SiHI2 + OH abstraction channel of the gas-phase O + SiH2I2 reaction; ωB97X-D3(BJ); r_O–H (new bond in product 2) 0.98 Å; O–H Mayer bond order in the second product (new bond) 0.99; q_Hirshfeld(O) in product 2 -0.17 e
reactant complex of the gas-phase oxidative addition Ir(Me-amd)(CO)2 + H2O → IrH(Me-amd)(OH)(CO)2 (Me-amd = N,N'-dimethylacetamidinate), singlet; Me-amd: N,N'-dimethylacetamidinate; ωB97X-D3(BJ); O–H distance (bond broken in the reaction) 0.97 Å; O-H Mayer bond order (bond broken by the reaction) 0.95; r(Ir–O) for the bond made in the reaction 3.39 Å; Mayer bond order of the Ir–O bond formed in the reaction 0.00; r(Ir–H) for the bond made in the reaction 2.49 Å; Mayer bond order of the Ir–H bond formed in the reaction 0.10